Pb2ZnO2Cl2 [C2/m], sheet, 2-layer by vdW-DF-cx => electron affinity χ 2.80 eV
MgWPt2 [P4/mmm], Ag replacing Mg, 1 out of 8 by r2SCAN-L (remark: doubtful: it includes the strain energy of another functional's geometry) => substitution energy E_sub 0.94 eV
Mo2RuAl5 [P4/mmm], Fe replacing Ru, 1 out of 4 by v2-sregTM => electronic density of states near the Fermi level (within about 0.4 eV) 0.618 states/eV per atom, spin polarisation in the vicinity of the Fermi level -2.19 %, maximum local spin moment 2.224 μ_B
BaSrBi4O8 [Cm] by DFT (LDA) (remark: doubtful: it includes the strain energy of another functional's geometry) => ΔHf -1.95 eV per atom
ordered Mg0.5Zn0.5MoN2 [P-3m1], neutral N vacancy defect (next to 3 Mg and 3 Mo), cell size N_atoms = 32 by BEEF-vdW => total magnetic moment per cell 0.918 μ_B, maximum local spin moment 0.281 μ_B
NbSn2PtTe4Se4 [P2/m] by r2SCAN+D3(BJ) => average volume per atom 27.5 Å^3/atom
MgCe2Si2 [P4/mbm], neutral Si-on-Mg antisite, cell size N_atoms = 30 by DFT-PBEsol => average outward movement of the atoms coordinating the defect site 0.041 angstrom, largest atomic shift in the host crystal 0.141 angstrom
Y6SbTe3S2 [C2/m] by DFT (r2SCAN) => minimum nearest-neighbour distance 2.782 angstrom
Ta2VPd9 [P4/mmm], neutral Pd vacancy defect (site 3 of 4), cell size N_atoms = 24 by PBEsol+DMFT (remark: not the ground state) => largest paramagnetic-state d-shell local moment at long times 3.147 μ_B, instantaneous d-shell moment (maximum over sites) 3.330 μ_B
ordered Hf0.8Zr0.2Co [P4/mmm], (110) surface, 8.8 Å thin film by DFT (r2SCAN) => spin polarisation in the vicinity of the Fermi level 5.11 %
vacancy-ordered double perovskite potassium hexachlorotitanate(IV) [Fm-3m], Ba replacing K, 1 out of 8 by DFT (r2SCAN) => unit-cell parameter a 9.798 angstrom, ⟨d⟩ from the doped site to its 12 NNs 3.399 angstrom, volumetric strain based on volume per atom -0.688 %
Pb2CdTe3 [Immm] by PET-OMat-S (machine-learned potential) => Hill-averaged shear modulus GH 15.87 GPa, E_VRH 41.96 GPa, Poisson's ratio (Voigt–Reuss–Hill average) 0.322, longitudinal sound velocity vl (polycrystalline) 2.825 km s⁻¹, polycrystalline transverse sound velocity 1.448 km s⁻¹, Debye temperature ΘD from the average sound velocity 150.2 K
Ruddlesden-Popper K3Zn2F7 by DFT (r2SCAN) => unit-cell parameter a 4.054 angstrom, c 21.10 angstrom [expt.: a = 4.06, c = 21.171 Å (Sr3Ti2O7 type)]
ordered AlP0.4Sb0.6 [Imm2], neutral interstitial H, cell size N_atoms = 30 by DFT-PBEsol => computed widest gap in the density of states around EF 0.200 eV, computed energy gap between occupied and unoccupied states 0.000 eV
Ti2MoAl5 [P4/mmm], Hf replacing Ti (site 2 of 2), 1 out of 8 by DFT (r2SCAN) => substitution energy E_sub 0.30 eV
AgSn5 [Fmmm], In replacing Ag, 1 out of 4 by hybrid DFT (HSE06) => electronic density of states near the Fermi level (within about 0.4 eV) 0.423 states/eV per atom
TaWGe [P-62m] by DFT (r2SCAN) => average volume per atom 16.0 Å^3/atom
SrEuAu2Zn4Ge2 [Amm2] by hybrid DFT (HSE06) => electronic density of states near the Fermi level (within about 0.4 eV) 0.280 states/eV per atom, spin polarisation in the vicinity of the Fermi level 0.83 %, maximum local spin moment 6.971 μ_B, ΔE_mix vs. I4mm EuAuZn2Ge and I4mm SrAuZn2Ge -0.046 meV atom⁻¹
Hf5MnFe4 [P4/mmm] by TM => electronic density of states near the Fermi level (within about 0.2 eV) 0.370 states/eV per atom
ScIBr [P2_1/m], sheet, 4-layer by HSE06+D3(BJ) => computed band gap 0.00 eV
CaNi4Si6 [I-42m], Zn replacing Si (8-fold site), 1 out of 18 by DFT-PBEsol => electronic density of states near the Fermi level (within about 0.4 eV) 0.364 states/eV per atom
ordered Ba0.5Ca0.5TaO3 [P4/mmm] by DFT-PBEsol => electronic density of states near the Fermi level (within about 0.4 eV) 0.242 states/eV per atom
Pd4Au2Cu5 [C2/m] by EAM (force field) => bulk elastic modulus 146 GPa
Hf2TiS4Se2 [C2/m], sheet, 2-layer by SevenNet-0+D3(BJ) (machine-learned potential) => cleaving energy 0.47 J m-2